DFT results

When Ti diffusion along the Σ11 (113)[1-10] symmetric tilt grain boundary in fcc Al is calculated with RPBE (remark: the same calculation in r2SCAN missed its lab check), the relative energy of substitutional Ti, referenced to the most stable Ti state there is 0.00 eV, the energy of the Ti–vacancy complex on Al sites above the most stable Ti configuration there is 0.55 eV and the energy penalty for Ti as an interstitial or interstitialcy relative to its most stable state there is 1.48 eV.
When Ti transport along the coincidence interface of Cu(111) with Ru(0001) (commensurate 13:12 supercell, rotated 16.1°, with Ru strained -2.7%/-2.7%) is calculated with GGA-PBEsol (remark: the same calculation in r2SCAN missed its lab check; an idealized interface), the relative energy of substitutional Ti, referenced to the most stable Ti state there is 0.00 eV and the energy of the Ti–vacancy complex on Cu sites above the most stable Ti configuration there is 0.87 eV.
When Ti diffusion along the Σ9 (114)[1-10] symmetric tilt grain boundary in bcc Mo is calculated with r²SCAN (remark: this method missed its lab check), the relative energy of substitutional Ti, referenced to the most stable Ti state there is 0.00 eV, the energy of the Ti–vacancy complex on Mo sites above the most stable Ti configuration there is 1.53 eV and the energy penalty for Ti as an interstitial or interstitialcy relative to its most stable state there is 1.49 eV.